VTe2 (vanadium(IV) telluride), sheet
functional: PBE+D3(BJ)
mean density of states in a window of roughly ±0.2 eV centred on E_F: 0.617 states/eV per atom
spin polarisation near the Fermi level: -18.93 %
maximum spin magnetic moment on a single atom: 0.719 Bohr magnetons

Sc2AlGaN4 in #156, superlattice, 3/3 stacking
functional: PBEsol
theoretical density: 4.021 g/cm3
mean nearest-neighbour distance: 1.962 Å
length of lattice vector a: 3.342 Å
unit-cell edge length c: 31.07 Å
average distance between Al and its 4 nearest neighbours: 1.961 Å
average distance between Ga and its 4 nearest neighbours: 1.990 Å

Sn2Ge2SSeTe2 in #6, superlattice, 2/2 stacking
functional: rev-vdW-DF2
cell volume per atom: 27.3 Å³ per atom

Cu2CoSn in Cmcm
functional: r2SCAN
mean density of states in a window of roughly ±0.4 eV centred on E_F: 0.496 states/eV per atom
spin polarisation near the Fermi level: -37.34 %